Computed values

When CoPtSe4 [P2/m, #10] is calculated with r²SCAN+rVV10, the cell length a is 5.012 angstrom, the length of lattice vector b is 3.622 angstrom, the lattice constant c is 6.302 angstrom, the density is 8.274 g/cm3, the average nearest-neighbor distance is 2.395 angstrom and the β angle of the conventional unit cell is 90.66 deg.

We ran HSE06 on Cl substituting for S in RhSbS [P213] (25% Cl) and found that its computed largest energy gap near the Fermi level is 0.907 eV and its computed energy separation between the highest filled and lowest empty states is 0.000 eV.